Computed values

otherwise hydrogen-covered silicon (001)-(2×1) surface, reaction GeH3* → GeH* + H2(g) (elimination from an adsorbed fragment; the group's H leaves with one of its own H atoms) at the two atoms of one dimer (Si-GeH3 and Si-H), 2.36 nm² cell; r2SCAN+rVV10 (remark: the surface rearranged as it relaxed); TS distance between the two H atoms that become bonded 1.16 Å; R(Ge-H) in the transition-state geometry, shorter of the two bonds broken 1.66 Å; TS bond length of the longer of the two Ge–H bonds that are cleaved 1.75 Å; lower bound on ν<sub>imag</sub> at the transition state 995 cm-1
otherwise uncovered (10-10) GaN at a lateral lattice strain of +3.0%, reaction H* + H* → H2(g) (recombinative desorption) at two bonded surface atoms (Ga-H and N-H), 1.40 nm² cell; r2SCAN+rVV10; TS distance between the two H atoms that become bonded 0.93 Å; R(Ga-H) in the transition-state geometry, bond broken 1.89 Å; R(N-H) in the transition-state geometry, bond broken 1.56 Å; lower bound on ν<sub>imag</sub> at the transition state 1143 cm-1
H-covered Ge(001)-2×1, reaction H* + H* → H2(g) (recombinative desorption; both atoms leave one Ge atom) with both atoms from the first of two neighbouring top atoms that aren't dimerised (GeH-H and GeH-H), 2.56 nm² cell; r2SCAN+rVV10; TS distance between the two H atoms that become bonded 1.24 Å; R(Ge-H) in the transition-state geometry, shorter of the two bonds broken 1.60 Å; TS bond length of the longer of the two Ge–H bonds that are cleaved 1.71 Å; lower bound on ν<sub>imag</sub> at the transition state 1136 cm-1
otherwise clean Si(001)-2×1, with one Sn atom just under the site, reaction H* + H* → H2(g) (recombinative desorption) at the two atoms of one dimer (Si-H and Si-H), 2.36 nm² cell; r2SCAN+rVV10; TS distance between the two H atoms that become bonded 0.99 Å; R(Si-H) in the transition-state geometry, shorter of the two bonds broken 1.66 Å; TS bond length of the longer of the two Si–H bonds that are cleaved 2.05 Å; lower bound on ν<sub>imag</sub> at the transition state 898 cm-1